Simulation summary

Calculations on Ta2NbMo8 in C2/m with DFT (r2SCAN) yield a calculated band gap including spin-orbit coupling of 0.00 eV. Calculations on Hf3N2 in P-3m1 with DFT (r2SCAN) yield a calculated band gap including spin-orbit coupling of 0.00 eV. Calculations on IrCu2Ga8 in C2/m with DFT (r2SCAN) yield a calculated band gap including spin-orbit coupling of 0.00 eV. With r²SCAN+rVV10, we obtain for Tl4Ce3InS8 in R-3m a calculated band gap including spin-orbit coupling of 0.00 eV. With DFT (r2SCAN), we obtain for ScHfZr4Ge4 in P4/m a calculated band gap including spin-orbit coupling of 0.00 eV. With DFT (r2SCAN), we obtain for TaNb10 in C2/m a calculated band gap including spin-orbit coupling of 0.00 eV. Calculations on BiGaO4 in Cmmm with DFT (r2SCAN) yield a calculated band gap including spin-orbit coupling of 0.00 eV. With DFT (r2SCAN), we obtain for La2Al3Sn in Pmm2 a calculated band gap including spin-orbit coupling of 0.00 eV. Calculations on Y6Ge3TeS2 in C2/m with hybrid DFT (HSE06) yield a calculated band gap including spin-orbit coupling of 0.00 eV. With DFT (r2SCAN), we obtain for GdAu2In in Fm-3m a calculated band gap including spin-orbit coupling of 0.00 eV. With hybrid DFT (HSE06), we obtain for InSn3Bi in P2_1/m a calculated band gap including spin-orbit coupling of 0.00 eV. Calculations on La5Ru2Pt in I4/mcm with DFT (r2SCAN) yield a calculated band gap including spin-orbit coupling of 0.00 eV. Calculations on CrNi5Sb in P4/mmm with DFT (r2SCAN) yield a calculated band gap including spin-orbit coupling of 0.00 eV. Calculations on YPbH in P-6m2 with DFT (r2SCAN) yield a calculated band gap including spin-orbit coupling of 0.00 eV. Calculations on La2SnP in Cmcm with r²SCAN+rVV10 yield a calculated band gap including spin-orbit coupling of 0.00 eV. With DFT (r2SCAN), we obtain for RhIr2Zn3Ga3 in P-62m a calculated band gap including spin-orbit coupling of 0.00 eV.